Simulation summary

formula	symmetry	theory	bulk modulus [GPa]
TiPt$_{2}$O$_{6}$	Pbcn	r²SCAN+U	239
CdGa2O4	R3m	PBEsol	158